Computed values

Hf2InN (space group R3m) by PET-OMat-S (machine-learned potential) -> lowest zone-center optical phonon frequency (negative if imaginary) 76.11 cm^-1
GaSb6P2As5 (space group R3m) by DFT-PBEsol -> lowest zone-center optical phonon frequency (negative if imaginary) 29.65 cm^-1
Ge5S2Se2Te (space group #160) by DFT-PBEsol (remark: doubtful: it relaxed to a cell whose proportions differ from the given one's by over 8%) -> lowest zone-center optical phonon frequency (negative if imaginary) 42.74 cm^-1
Zr4V3CrGe4 (zirconium vanadium chromium germanide) (space group #12), external pressure of 15 GPa by PET-OMAD-S (machine-learned potential) -> lowest zone-center optical phonon frequency (negative if imaginary) -50.24 cm^-1